Simulation summary

Q: What does rev-vdW-DF2 give for an ordered monolayer of the thiol C7H8S (R-SH → RS* + ½ H2, R = benzyl) on clean Ag(111) (3.97 molecules per nm², 2 per cell) (remark: this kind of calculation missed its lab check; without the metal adatoms that real thiolates bind)?
A: The SAM thickness (uncoated surface's top atom to molecules' top atom, H atoms excluded) is 7.0 angstrom.

Task: estimate the rev-vdW-DF2 result for an ordered monolayer of the carboxylic acid C13H26O2 (R-COOH → RCOO* + ½ H2, R = dodecyl) on clean Ir(111) (3.93 molecules per nm², 1 per cell) (remark: this kind of calculation missed its lab check).
Answer: SAM thickness (uncoated surface's top atom to molecules' top atom, H atoms excluded) 13.1 angstrom

Task: estimate the rev-vdW-DF2 result for an ordered monolayer of the amine C12H27N (R-NH2 → RNH2*, R = dodecyl) on bare WC(0001), ending in W (4.55 molecules per nm², 1 per cell) (remark: this kind of calculation missed its lab check).
Answer: SAM thickness (uncoated surface's top atom to molecules' top atom, H atoms excluded) 14.7 angstrom

Q: What does rev-vdW-DF2 give for an ordered monolayer of the alkene C12H7F17 (Ge-H* + R-CH=CH2 → Ge-CH2CH2R*, R = 1H,1H,2H,2H-perfluorodecyl) on hydrogen-terminated germanium (111) surface with a single hydrogen atom on every outermost germanium atom (2.41 molecules per nm², 1 per cell) (remark: this kind of calculation missed its lab check)?
A: The SAM thickness (uncoated surface's top atom to molecules' top atom, H atoms excluded) is 11.9 angstrom.